DFT results

single molybdenum adatom on Ta(110) whose surface layer is a quarter Ge / RPBE (remark: not checked against measurements; a lower route may have been missed; a lower site may have been missed; the adatom is metastable, as it's lower once it enters or rearranges the surface; it may sink or react before it hops; the clean slab's structure differs between functionals; the added element's arrangement is assumed) / exchange diffusion barrier with a surface atom 0.514 eV